| Formula | Symmetry | Case | Theory | Remark | Result |
|---|---|---|---|---|---|
| manganese phosphide | - | thin (001)-oriented layer, about 9 Å thick, with arsenic in place of the outermost phosphorus | PBEsol | doubtful: the cells may be in different spin or electronic states, so their differences needn't come from the stated change | work function 4.92 eV |
| PtAs2 | Pa-3 | S substituting for As, 6.25% S | PBEsol | - | lattice constant a 5.986 Å; mean distance from the doped site to its 4 nearest neighbours 2.458 Å; change in volume per atom -0.049 % |
| Ca4P2O | I4/mmm | (100) surface, 11.3 Å film | r2SCAN+rVV10 | - | ionization energy 3.00 eV |
| Mg3ZnSi4N8 | P1 | - | PBE | - | hole mass (harmonic mean over directions) 1.222 m_e; energy of mixing from MgSiN2 and ZnSiN2 in the Pna21 structure -1.808 meV/atom |